DFT results

diffusion of the interstitial N along the Σ5 (210)[001] symmetric tilt grain boundary in L12 Al3Sc by r²SCAN (remark: not checked against measurements) → defect segregation energy, E$_{seg}$, from the Al$_{3}$Sc bulk to the boundary (negative for attraction) -0.75 eV
diffusion of the Sc self-interstitial along the coincidence interface of Al3Sc(111) with O-terminated α-quartz SiO2(0001), matched at 3:4 surface cells, rotated by 30°, SiO2 strained by 1.7% and 1.7% by r²SCAN (remark: this method missed its lab check; an idealized interface; metastable, as the host can rebuild around the defect; the defect's lowest form includes an antisite, and might come apart; a lower structure may exist) → defect segregation energy, E$_{seg}$, from the Al$_{3}$Sc bulk to the boundary (negative for attraction) -4.41 eV